Simulation summary

LiSrP [P4/nmm]; HSE06 hybrid DFT; frequency of the lowest Γ-point optical mode (negative values denote imaginary frequencies) 101.4 1/cm
ordered Hf0.75Zr0.25N [Pmmm]; MACE-MPA-0 (machine-learned potential); frequency of the lowest Γ-point optical mode (negative values denote imaginary frequencies) 88.27 1/cm